Simulation summary

Calculations on La2IrPdP2 (space group P-6m2, No. 187) with r2SCAN yield a Re(ε) at 633 nm of 2.0 and an optical dielectric constant (imaginary part, 633 nm) of 10.
Calculations on C16H16N2O3 (space group P-1, No. 2) with r2SCAN+rVV10 yield a calculated minimum vertical gap between the valence and conduction bands of 2.68 eV.
With r2SCAN+U, we obtain for Na3Ni3IO8 (space group R-3m, No. 166) an unsigned on-site spin magnetic moment (Ni, w/ SOC) of 1.68 μB and a spin contribution to the total magnetic moment with SOC of 6.00 μB per formula unit.
Calculations on C17H18N2O2 (space group P-1) with r2SCAN+rVV10 yield a mean Bader atomic volume of carbon of 9.9 Å3, a mean Bader atomic volume of hydrogen of 6.5 Å3, a mean Bader atomic volume of oxygen of 15.8 Å3 and a mean Bader atomic volume of nitrogen of 12.8 Å3.
With r2SCAN, we obtain for CaMgNp2O8 (space group Cmmm) a shortest Np–O bond length of 1.92 Å, a shortest Mg–O bond length of 2.14 Å and a shortest Ca–O bond length of 2.25 Å.
Calculations on Hf2Ag (space group I4/mmm, No. 139) with r2SCAN yield a V/N of 20.4 Å³ per atom.
With r2SCAN+rVV10, we obtain for La4SiTe2S (space group P2/m, No. 10) a second-order elastic constant C46 of 22.5 GPa.
Calculations on C10H12Br2CuN4O2 (space group P-1, No. 2) with r2SCAN+rVV10 yield a density-of-states mass of conduction electrons of 16 mₑ, a N_C (300 K) of 1.6e+21 per cm³, a separation between the lowest conduction band and the next one of the same spin of 1.05 eV, a valence-band hole effective mass of 3.8 mₑ, a m_h* (DOS) of 4.1 mₑ and an effective density of states in the valence band at 300 K of 2.1e+20 per cm³.